First-principles data

- BaAu₂P₄ (001)/ZnAl₂Se₄ (100): r²SCAN+rVV10 shortest distance across 2.30 Å
- MoP (0001)/trigonal Si₃N₄ (101̄0): r²SCAN+rVV10 shortest distance across 1.94 Å, interface dipole -2.18 eV
- Pm-3m MgAu(100) on I41/a AgTcO4(001): r²SCAN+rVV10 shortest distance across 1.93 Å, interface dipole -2.15 eV
- RbMnF₃ (100)/InAs (100): r²SCAN+rVV10 shortest distance across 2.27 Å, interface dipole -1.58 eV
- CuAl (001)/Sr₂ZnN₂ (001): r²SCAN+rVV10 shortest distance across 1.83 Å, interface dipole 3.08 eV
- Pb₃O₄ (100)/SiO₂ (001) (I4̄2d): r²SCAN+rVV10 shortest distance across 1.63 Å, interface dipole -4.13 eV
- Ti₂AlN (0001)/AgTaF₆ (001): r²SCAN+rVV10 shortest distance across 2.02 Å, interface dipole 0.86 eV
- Ti₂O (0001)/Te (101̄0): r²SCAN+rVV10 shortest distance across 2.56 Å, interface dipole 0.15 eV
- HfSiS (001)/cubic HfO₂ (110): r²SCAN+rVV10 shortest distance across 2.72 Å, interface dipole 0.12 eV
- I41/amd YSi2(001) on P-6m2 WN(10-12): r²SCAN+rVV10 shortest distance across 2.47 Å, contact potential 0.21 eV
- TaN (101̄0) (P6̄m2)/KTbS₂ (101̄4): r²SCAN+rVV10 shortest distance across 2.38 Å, interface dipole 1.77 eV
- TaAs₂ (201̄)/Sr₂Sn (001): r²SCAN+rVV10 shortest distance across 2.76 Å, interface dipole 2.64 eV
- Ti₂N (210)/AlAs (110): r²SCAN+rVV10 shortest distance across 1.94 Å, interface dipole -0.46 eV
- Pm-3m VIr3(110) on P-1 In4Sn3O12(100): r²SCAN+rVV10 shortest distance across 1.73 Å, interface dipole -0.43 eV
- TiSe (101̄0)/TiO₂ (101) (I4₁/amd): r²SCAN+rVV10 shortest distance across 1.82 Å, interface dipole -1.01 eV
- RbCaF₃ (100)/SiO₂ (001) (P4₁2₁2): r²SCAN+rVV10 shortest distance across 1.61 Å